Calculated properties

Q: What does RPBE//rev-vdW-DF2 give for the reaction cyclo[SiSiSi]* → SiSiSi* on Ru(0001) (remark: an adsorbate's atoms are at most weakly bonded to each other)?
A: The activation barrier from the adsorbed reactant is 0.43 eV.

Task: estimate the PBEsol on HSE06 geometries result for the mean line of the regular Si atoms inside the 4H-SiC in a stack of SiO2 on the {0001} faces of 4H-SiC (structural model 4) (remark: one small model of the interface; the frozen core made Si's shifts 12% too large in test molecules).
Answer: standard deviation over atoms of the initial-state Si 2p shift 0.10 eV

Task: estimate the PBEsol ΔSCF on r2SCAN+rVV10 geometries result for a C atom (bonded to H and 2 C) of intact adsorbed hexafluoroacetylacetone (enol) on bare monoclinic-phase ZrO2 (-111) substrate (surface coverage 0.75 nm⁻²) (remark: its lab check passed, but had no case like this; at best metastable, as a reacted form is lower).
Answer: core-level C 1s binding energy (from the vacuum level of the adsorbate-free surface, calibrated to one measured line) 289.53 eV

Task: estimate the PBEsol result for wurtzite AlN with In on 33.3% of the cation sites ((0001) film at 0% biaxial strain, one quasi-random Al32In16N48 cell) (remark: not checked against measurements).
Answer: static permittivity perpendicular to c (at fixed strain) 9.70 and static permittivity along c (at fixed strain) 11.14

Task: estimate the r2SCAN + Boltzmann transport with a constant mean free path result for CsCl-type CaTl (Pm-3m) (r2SCAN structure) (remark: not checked against measurements).
Answer: transverse orbital magnetoresistance Δρ/ρ (averaged over three axes, with field times mean free path at 100 T nm) 1.4 %, transverse orbital magnetoresistance Δρ/ρ (averaged over three axes, with field times mean free path at 1000 T nm) 28 %, longitudinal orbital magnetoresistance Δρ/ρ (averaged over three axes, with field times mean free path at 100 T nm) 0.20 % and longitudinal orbital magnetoresistance Δρ/ρ (averaged over three axes, with field times mean free path at 1000 T nm) 3.0 %

Task: estimate the PBE0-D3(BJ)//ωB97X-D3(BJ) result for the PF3⁻ + Ni DEA channel of gaseous Ni(PF3) (remark: not checked against measurements; the double hybrid and the other functionals disagree).
Answer: thermochemical threshold energy at 0 K 1.30 eV

Task: estimate the B3LYP-D4/C-PCM result for the intermediate in the aqueous cleavage of the Ge-O bond of Ge(OH)3-OSiH3 (a cluster model of SiGe's oxide) by HO2⁻ (keeping its O-O bond) (3 further explicit waters, etchant at 1 mol/L, associative path; at this point: adduct).
Answer: Ge-O distance (bond to the leaving group) 1.863 Å

Q: What does HSE06 ΔSCF on r2SCAN geometries give for a Zn atom (with a share of the trapped electrons; neighbours O at 1.99, 1.99 and 2.17 Å; nearest metal Ga at 2.43 Å; 4.09 Å from the defect) at interstitial H (charge -1; as a hydroxyl; nearest metals In at 2.5 Å, Ga at 2.6 Å, Ga at 2.7 Å, In at 2.8 Å and Ga at 2.9 Å) in InGaZnO4 with an amorphous structure (remark: not checked against measurements; a learned potential made the glass; metals trap two of the electrons, and in HSE06 such forms are almost never as stable as charge +1; without the cell's charged background, about 0.2 eV higher per unit of positive charge)?
A: The core-level Zn 2p binding-energy shift (relative to its element's mean in the defect-free film) is 0.06 eV.

Q: What does DD-PBE0 + transition-state theory with r2SCAN prefactors give for an O vacancy holding one H in amorphous In-Ga oxide (In:Ga = 1:2) (mean over sites) (remark: a learned potential made the glass; not checked against measurements)?
A: The log10 of the lowest-barrier hop's rate per second (charge +1, from H on metal to a hydroxyl, at 100 °C) is -3.3, the log10 of the lowest-barrier hop's rate per second (charge +1, from H on metal to a hydroxyl, at 250 °C) is 1.5 and the log10 of the lowest-barrier hop's rate per second (charge +1, from H on metal to a hydroxyl, at 400 °C) is 4.1.

Task: estimate the r2SCAN+rVV10 result for the etch step *Hf + *OH + HF(g) → *Hf-F + H2O(g) (HF turning OH into H2O) on hydroxylated monoclinic HfO2(-111), with 2.3 terminal OH, 2.3 bridging OH and 2.3 H2O per nm² (1.31 nm² cell).
Answer: Bader charge of the reacting O atom at the transition state -1.28 e, Bader charge of the reacting F atom at the transition state -0.79 e and Bader charge of the reacting H atom at the transition state 0.71 e

Task: estimate the rev-vdW-DF2//r2SCAN+rVV10 result for the ligand transfer F* + CCl4 → Cl* + CFCl3, which hands Cl to a top Zn atom (originally bonded to 4 F and 1 O) on F-terminated wurtzite ZnO(10-10) with 11.9 F/nm² (periodic surface cell, 1.34 nm² in area) (remark: r2SCAN+rVV10 missed its lab check on barriers; a higher saddle may lie on the way; the surface is metastable, as it has a lower form).
Answer: activation barrier (from the adsorbed state) 0.58 eV, transition-state energy (relative to the separated reactants) 0.23 eV and reverse barrier (from an intermediate) 0.52 eV

Task: estimate the PBE0-D3(BJ) on r2SCAN+rVV10 geometries result for one N2 molecule in amorphous SiO2 (at one cell's bottleneck, in a ring of 9 Si and 9 O atoms, centred 2.23 Å from the nearest atom of the undisturbed glass, closest contact N to O 2.60 Å) (remark: not checked against measurements; a learned potential made the glass).
Answer: barrier to permeation (highest point of the easiest path through the glass, relative to the free gas) 0.91 eV and barrier to diffusion (highest point of the easiest path through the glass, relative to the lowest site) 1.23 eV

Task: estimate the ωB97M-V/C-PCM//B3LYP-D4 result for the attack of H3PO4(aq) that breaks the Si–N bond of Si(NH2)2F-NH2 (a cluster representing silicon nitride) (3 extra explicit H2O, [etchant] = 1 M, associative pathway) (remark: this method missed its lab check; ωB97M-V's Si-N barriers are far below those from measured etch rates).
Answer: Gibbs energy barrier at 25 °C (largest rise from the reactants or any minimum reached first) 35.3 kJ/mol and log10 of the Eyring rate per bond in s⁻¹ (25 °C, 1 mol/L of etchant) 6.6

Task: estimate the ωB97M-V//ωB97X-D3(BJ) result for the gas-phase ion-pair formation e⁻ + HfCpBr3 → HfCpBr2⁺ + Br⁻ + e⁻ (remark: not checked against measurements).
Answer: thermochemical threshold energy at 0 K 7.72 eV

Task: estimate the PBE0-D3(BJ) result for the gas-phase reaction SnMe2Cl2 → SnMe2Cl + Cl.
Answer: Sn-Cl distance to the leaving ligand in the reactant 2.337 Å, total Wiberg-Mayer bond order to the leaving ligand 0.81, relaxed force constant of the bond that breaks 212 N/m, Bader charge on the leaving ligand in the reactant -0.61 e and electronic dissociation energy to unrelaxed fragments 408 kJ/mol

Task: estimate the ωB97X-D3(BJ) result for gaseous OsF3 (name: osmium trifluoride).
Answer: harmonic wavenumber (mode 1 of 6 in ascending order) 59 cm-1, harmonic wavenumber (mode 2 of 6 in ascending order) 187 cm-1, harmonic wavenumber (mode 3 of 6 in ascending order) 251 cm-1, harmonic wavenumber (mode 4 of 6 in ascending order) 669 cm-1, harmonic wavenumber (mode 5 of 6 in ascending order) 671 cm-1 and harmonic wavenumber (mode 6 of 6 in ascending order) 720 cm-1

Task: estimate the PBEsol result for Al/F co-substituted polar orthorhombic Hf0.5Zr0.5O2, Al at 3.12% of the cation sublattice and F at 1.56% of the anion sublattice (cell relaxed to zero stress, single Zr16Hf15AlO63F SQS, all units switched together through Pbcm, oxygen penetrating the cation planes) (remark: the same calculation in r2SCAN+rVV10 missed its lab check; real films switch at far lower fields).
Answer: intrinsic coercive field from the path's steepest slope (forward) 14.1 MV/cm and intrinsic coercive field from the path's steepest slope (backward) 14.0 MV/cm

Q: What does r²SCAN give for Se(Ge) in Ge-I (at the measured lattice, charge 0, atom: Ge with 3 Ge at 2.44 Å and 1 Se at 2.58 Å, 2.6 Å from the defect)?
A: The Bader charge of Ge (ground state) is 0.13 e and the change in the Bader charge of Ge (from the perfect crystal) is 0.13 e.

Q: What does r2SCAN+rVV10 give for hexafluorobutadiene adsorbed on bare Cu2O(111) (non-dissociative adsorption, θ = 0.81 nm⁻²) (remark: the surface is metastable, as it has a lower form; a bond of the surface opens)?
A: The net Bader charge on the adsorbate is 0.95 e and the vacuum level shift on adsorption is 0.50 eV.

Q: What does ωB97X-D3(BJ) give for gaseous SiI3 (name: triiodosilyl radical)?
A: The Si-I distance (center to ligand) is 2.414 Å and the I-Si-I angle is 110 degrees.

Q: What does r2SCAN+rVV10 give for the reaction Ru(EtCp)2 → Ru(EtCp)* + EtCp* (Ru(EtCp)2 = bis(ethylcyclopentadienyl)ruthenium) on amorphous WO3 with 4.1 OH per nm² (a model of tungsten's native oxide) (1.46 nm² cell) (remark: one patch of a glass that a learned potential made; the saddle covers only part of the step)?
A: The Bader charge of the reacting W atom at the transition state is 2.86 e, the Bader charge of the reacting O atom at the transition state is -1.02 e and the Bader charge of the reacting Ru atom at the transition state is 0.86 e.

Q: What does r2SCAN+rVV10//rev-vdW-DF2 give for Ta(CH3O)2* + CH3O* formation from Ta(CH3O)3* on the (10-11) plane of ε-TaN with a terminating N layer (remark: the same calculation in rev-vdW-DF2 missed its lab check)?
A: The activation barrier from the adsorbed reactant is 0.52 eV.

Task: estimate the binary-encounter-Bethe (BEB) theory on Hartree-Fock orbitals with an ωB97M-V threshold result for gaseous MoPhCl5 (name: pentachloro(phenyl)molybdenum) (remark: not checked against measurements; Hartree-Fock's electronic state may differ from DFT's).
Answer: total electron-impact ionization cross section at 10 eV 0.147 Å², total electron-impact ionization cross section at 12 eV 0.882 Å², total electron-impact ionization cross section at 15 eV 3.80 Å², total electron-impact ionization cross section at 20 eV 10.7 Å², total electron-impact ionization cross section at 30 eV 20.5 Å² and total electron-impact ionization cross section at 50 eV 28.9 Å²

Task: estimate the LAK on r2SCAN geometries result for an O atom (bonded to 1 In and 2 Ga at 1.82 to 2.27 Å) in amorphous phase of In-Ga-Zn-O with 3:1:2 cation stoichiometry (pristine, quenched model 4) (remark: such values missed their lab check; a learned potential made the glass).
Answer: quadrupole coupling C_Q of ¹⁷O 4.22 MHz

Task: estimate the r2SCAN+rVV10//rev-vdW-DF2 result for CH3CH2OH(ads) → CH3CHOH(ads) + H(ads) on the Mo(110) surface (remark: the same calculation in rev-vdW-DF2 missed its lab check).
Answer: activation barrier from the adsorbed reactant 0.69 eV and energy of the transition state relative to the gas-phase reactant -0.38 eV

Task: estimate the PBE0-D3(BJ)//ωB97X-D3(BJ) result for the gas-phase dissociative electron attachment e⁻ + tBuCOOH → tBu + HOCO⁻ (parent molecule: pivalic acid) (remark: not checked against measurements).
Answer: thermochemical threshold energy at 0 K 2.36 eV

Task: estimate the rev-vdW-DF2 result for the surface reaction CH2(a) → CH(a) + H(a) on Ir(111) at a pre-existing CH coverage of 7.8 nm⁻² (slab area 1.03 × 10⁻¹⁴ cm² per cell) (remark: this method missed its lab check on clean surfaces' barriers; the clean surface's value is doubtful).
Answer: energy of the transition state less that on the clean surface, both relative to the gas 0.51 eV

Task: estimate the transition-state theory on HSE06-D3(BJ)//r2SCAN+rVV10 result for the reaction [C11H19O2]* + HfCp(NMe2)3 → NMe2* + [C11H19O2]Hf(C5H5)(NMe2)2 (HfCp(NMe2)3 = (cyclopentadienyl)tris(dimethylamido)hafnium) at a full inhibitor layer of 2,2,6,6-tetramethyl-3,5-heptanedione (enol) (bound by Hthd + NH2* → C11H19O2* + NH3; 1.7 per nm²) on amorphous Si3N4 surface with 4.3 NH2 nm⁻² and 4.3 NH nm⁻² (supercell area 1.16 nm², p_gas = 10 Pa) (remark: not checked against measurements; from a constrained structure, not a true saddle; its edge-sharing tetrahedra may be unusually reactive; one patch of a glass that a learned potential made; the final products' energy is unknown; the slab has a lower form; with estimated vibrations).
Answer: log10 of the net rate per site in s⁻¹, ignoring competing reactions (150 °C) -89.7, log10 of the net rate per site in s⁻¹, ignoring competing reactions (250 °C) -73.4 and log10 of the net rate per site in s⁻¹, ignoring competing reactions (350 °C) -62.3

Task: estimate the HSE06 on r2SCAN geometries result for the V_Si defect at the pure-edge Lomer dislocation with Si core in cubic SiC (F-43m, no. 216) (Burgers vector 1/2⟨110⟩, line along ⟨110⟩, glide plane (001), core structure: 5/7 ring, one defect per 12.3 Å of line) (remark: the same calculation in r2SCAN missed its lab check in Si; the crystal between the cell's cores is strongly sheared; a neighbour fills the vacancy at the core or in the bulk).
Answer: binding energy to the dislocation (positive if they attract, Fermi level at mid-gap, charge +1 at the core and +2 in the bulk) 2.98 eV, binding energy to the dislocation (positive if they attract, charge +2) 2.89 eV and binding energy to the dislocation (positive if they attract, charge +1) 3.29 eV

Q: What does PBEsol give for atomic H_ads on the (111) face of cubic Cu (Fm-3m, no. 225) (H adsorbed mid-terrace on unreconstructed vicinal (332), coordinated to 1 terrace Cu, close-packed B-type steps (triangular microfacet), terrace width 11.7 Å, one H per 7.6 Å of step)?
A: The height above the unrelaxed terrace is 1.45 Å and the shortest H-Cu distance is 1.51 Å.

Q: What does HSE06 give for Ni_Hf in free-standing monolayer 1T-HfS2 (remark: the spin is unsure; such sites, shapes and spins missed their lab check)?
A: The net spin moment (charge 0) is 2 μB.

Q: What does CCSD(T)//PBE0-D3(BJ) give for the gas-phase reaction CrCp2 + HF → CrCpF + CpH (remark: not checked against measurements; a ground state's spin is unsure; the program warned about an electronic state; the products need a change of spin; the barrier from the reactants' complex may be much higher)?
A: The activation enthalpy at 298 K (one step, from separated reactants) is 60.7 kJ/mol.